Computed values

## monoclinic CsHO4RaSi [P2_1, no. 4]
r2SCAN meta-GGA results
electrons per atom (filled shells, O 2p): 5.3
band centre from the valence band top (filled shells, O 2p): -1.99 eV